Simulation summary

formula; symmetry; system; functional; remark; weakest principal silicon-29 hyperfine coupling [MHz]; ²⁹Si hyperfine parameter A2 (principal values ordered by magnitude) [MHz]; ²⁹Si HF tensor principal value Aii (largest in magnitude) [MHz]
diamond cubic elemental silicon; -; vacancy-In pair (VSi–InSi), charge -2, spin 1/2, about C2h symmetry, nucleus: Si with 3 Si at 2.34 to 2.38 Å and 1 In at 2.81 Å, 3.76 Å from the atom with the most spin, mean of 2 alike; HSE06; "rough, as it's sensitive to the k-mesh; the isotropic part lacks core polarization"; 33.1; 33.5; 36.5
sinoite (disilicon dinitride oxide); -; Ge atom occupying a Si lattice site (GeSi), charge -1, spin 1/2, about C1 symmetry, nucleus: Si with 1 O at 1.63 Å and 3 N at 1.69 to 1.74 Å, 3.1 Å from the atom with the most spin; HSE06; "this charge is never the stable one; the isotropic part lacks core polarization"; -7.88; -8.28; -11.5
quartz (silicon dioxide); No. 154; vanadium atom occupying a Si lattice site, charge -1, spin 1, about C2 symmetry, nucleus: Si with 4 O at 1.58 to 1.63 Å, 3.16 Å from the atom with the most spin, mean of 2 alike, the higher in isotropic coupling's size of 2 such; HSE06; the isotropic part lacks core polarization; -5.19; -5.94; -7.86
zincblende carborundum; -; Si vacancy (VSi), 3C polytype, charge -1, spin 3/2, about Td symmetry, nucleus: Si with 4 C at 1.88 to 1.89 Å, 3.58 Å from the atom with the most spin, mean of 6 alike; HSE06; the isotropic part lacks core polarization; 0.24; 0.53; 0.68
beta-Si3N4; P63/m; Si on N's site next to a vacancy of N, charge +1, spin 1/2, on the N site with 3 Si at a mean 1.73 Å and the N site with 3 Si at a mean 1.74 Å, about C1 symmetry, nucleus: Si with 2 N at 1.79 to 1.82 Å and 1 Si at 2.22 Å, 2.62 Å from the atom with the most spin; HSE06; the isotropic part lacks core polarization; 43.2; 73.5; 82.4